{"formula": "orthorhombic AsSc5Se4", "sg": "No. 71", "xc": "PET-OMAD-S (machine-learned potential)", "E_f [eV per atom]": -1.67}
{"formula": "monoclinic MoN4Ta3", "sg": "No. 10", "xc": "MACE-MPA-0 (machine-learned potential)", "E_f [eV per atom]": -0.84}
{"formula": "tetragonal La2SbTe3", "sg": "No. 129", "xc": "PBEsol", "E_f [eV per atom]": -1.36}
{"formula": "monoclinic Ir3Se2Te4", "sg": "No. 12", "xc": "r2SCAN", "E_f [eV per atom]": -0.37}
{"formula": "monoclinic GeO4Sn", "sg": "No. 14", "xc": "MACE-MPA-0 (machine-learned potential)", "E_f [eV per atom]": -1.77}
{"formula": "orthorhombic Co3Cu2ReSi3", "sg": "No. 38", "xc": "r2SCAN", "E_f [eV per atom]": -0.19}
{"formula": "monoclinic Se3Te5Zr4", "sg": "No. 6", "case": "ultrathin sheet, 1 monolayer", "xc": "MS0", "remark": "doubtful: it includes the strain energy of another functional's geometry", "E_f [eV per atom]": -1.10}
{"formula": "orthorhombic AuIn4PdSr2", "sg": "No. 38", "xc": "rev-vdW-DF2", "remark": "doubtful: it includes the strain energy of another functional's geometry", "E_f [eV per atom]": -0.57}
{"formula": "Ba2TaO4", "sg": "I4/mmm", "xc": "HSE06", "remark": "doubtful: it includes the strain energy of another functional's geometry", "E_f [eV per atom]": -2.84}
{"formula": "monoclinic SSe3Sn2", "sg": "No. 8", "xc": "LDA", "remark": "doubtful: it includes the strain energy of another functional's geometry", "E_f [eV per atom]": -0.37}
{"formula": "Bi2Sb3GaTe9", "sg": "Cm", "xc": "rev-vdW-DF2", "E_f [eV per atom]": -0.15}
{"formula": "tetragonal Au2O8Sr5", "sg": "No. 139", "xc": "LDA", "remark": "doubtful: it includes the strain energy of another functional's geometry", "E_f [eV per atom]": -2.37}